Computed values

compound  case  theory  remark  result
the reaction Rh(cod)(Cp)* + O* → Rh(cyclo[CH2CH2CHCHCH2CHCHCH])(Cp)* + OH* on Rh(100)  cod: 1,5-cyclooctadiene  harmonic transition-state theory on r2SCAN+rVV10//rev-vdW-DF2  the same calculation in rev-vdW-DF2 missed its lab check on barriers; a lower path, on which other bonds change too, may exist  log₁₀(k<sub>1</sub>/s⁻¹), forward step, per site with θ = 1 for each adsorbed reactant, T = 200 °C -3.5; log₁₀(k<sub>1</sub>/s⁻¹), forward step, per site with θ = 1 for each adsorbed reactant, T = 300 °C -0.7; log₁₀(k<sub>1</sub>/s⁻¹), forward step, per site with θ = 1 for each adsorbed reactant, T = 400 °C 1.3
the reaction Ni(tmeda)Cl2* → NiCl2* + tmeda* on Al/Ni-terminated NiAl(110) precovered with 7.3 CH3 per nm²  1.64 nm² cell, tmeda: tetramethylethylenediamine  harmonic transition-state theory on rev-vdW-DF2  this method missed its lab check on clean surfaces' barriers; DFT didn't follow the whole path; may be too fast, as any rise to the separated fragments isn't counted  log10 of the rate constant of the forward reaction in s⁻¹ at 200 °C 4.9; log10 of the rate constant of the forward reaction in s⁻¹ at 300 °C 6.3; log10 of the rate constant of the forward reaction in s⁻¹ at 400 °C 7.3
SiH<sub>3</sub>CH<sub>3</sub>* → SiH<sub>2</sub>CH<sub>3</sub>* + H* on the Si-terminated CoSi<sub>2</sub>(111) surface with 6.3 CH<sub>2</sub>CHCH<sub>2</sub>/nm² preadsorbed  A = 1.12 nm²  harmonic transition-state theory on RPBE//rev-vdW-DF2  the surface itself rearranges; the search may have missed a lower arrangement of the layer; no saddle was found on the path; the reactant is unbound in this method, so this means little  log10 of the rate constant of the forward reaction in s⁻¹ at 200 °C -16.9; log10 of the rate constant of the forward reaction in s⁻¹ at 300 °C -11.9; log10 of the rate constant of the forward reaction in s⁻¹ at 400 °C -8.4
the reaction Ru(cymene)(chd)* → Ru(cymene)* + chd* on Ru(0001) precovered with 10.1 H per nm²  1.59 nm² cell, chd: 1,3-cyclohexadiene, cymene: p-cymene  harmonic transition-state theory on optB88-vdW//rev-vdW-DF2  the same calculation in rev-vdW-DF2 missed its lab check on clean surfaces' barriers; the layer rearranges into a higher form than its reference, and a lower one may exist; the search may have missed a lower arrangement of the layer; the path may rise further; only an estimate, as no saddle converged; may be too fast, as any rise to the separated fragments isn't counted  log10 of the rate constant of the forward reaction in s⁻¹ at 200 °C 1.4; log10 of the rate constant of the forward reaction in s⁻¹ at 300 °C 3.4; log10 of the rate constant of the forward reaction in s⁻¹ at 400 °C 4.9
the reaction SiH2* → SiH* + H* on Ir(100)  -  harmonic transition-state theory on optB88-vdW//rev-vdW-DF2  the same calculation in rev-vdW-DF2 missed its lab check on barriers; no saddle was found on the path  log10 of the rate constant of the forward reaction in s⁻¹ at 200 °C 13.0; log10 of the rate constant of the forward reaction in s⁻¹ at 300 °C 13.1; log10 of the rate constant of the forward reaction in s⁻¹ at 400 °C 13.1; log10 of the reverse rate coefficient in s⁻¹ per surface site at 300 °C, for unit coverages of the reacting species -0.4
reaction Me-amd* → CH3NC(CH3)NCH2* + H* on Al-terminated Ni2Al3(10-11)  Me-amd: N,N'-dimethylacetamidinate  harmonic transition-state theory on r2SCAN+rVV10//rev-vdW-DF2  the same calculation in rev-vdW-DF2 missed its lab check on barriers  log10 of the rate constant of the forward reaction in s⁻¹ at 200 °C -0.2; log10 of the rate constant of the forward reaction in s⁻¹ at 300 °C 1.8; log10 of the rate constant of the forward reaction in s⁻¹ at 400 °C 3.2; log10 of the reverse rate coefficient in s⁻¹ per surface site at 300 °C, for unit coverages of the reacting species -0.7
Hf(NH<sub>2</sub>)F<sub>2</sub>* + H* → Hf(NH<sub>2</sub>)F* + HF* on HfN(100) (Hf/N termination)  -  harmonic transition-state theory on optB88-vdW//rev-vdW-DF2  the same calculation in rev-vdW-DF2 missed its lab check on barriers; freeing the products takes more than this barrier; only an estimate, as no saddle converged; a reactant or product has no intact minimum  log₁₀(k<sub>1</sub>/s⁻¹), forward step, per site with θ = 1 for each adsorbed reactant, T = 200 °C -17.4; log₁₀(k<sub>1</sub>/s⁻¹), forward step, per site with θ = 1 for each adsorbed reactant, T = 300 °C -12.1; log₁₀(k<sub>1</sub>/s⁻¹), forward step, per site with θ = 1 for each adsorbed reactant, T = 400 °C -8.4
surface reaction Si<sub>2</sub>H<sub>6</sub>(ads) → 2 SiH<sub>3</sub>(ads) on Mo(110) with (CH<sub>3</sub>)<sub>3</sub>CN preadsorbed at a coverage of 1.7 nm⁻²  A = 1.75 nm²  harmonic transition-state theory on RPBE//rev-vdW-DF2  an adsorbed state may be short-lived; only a state on top of the layer, and a chemisorbed one may have been missed; it may split as it lands; the path may rise further; only an estimate, as no saddle converged; further bonds break past the saddle; the reactant is unbound in this method, so this means little  log10 of the rate constant of the forward reaction in s⁻¹ at 200 °C -0.4; log10 of the rate constant of the forward reaction in s⁻¹ at 300 °C 1.5; log10 of the rate constant of the forward reaction in s⁻¹ at 400 °C 2.9